{"compound": "Mn at the coherent twin boundary of a Σ3 (111)[1-10] symmetric tilt bicrystal of fcc Cu", "system": "1.51 at/nm² of solute", "method": "r²SCAN", "remark": "this method missed its lab check; the solute's site lies off the boundary plane", "minimum segregation energy over all sites, relative to the most stable bulk Cu site (negative if bound) [eV]": 0.02}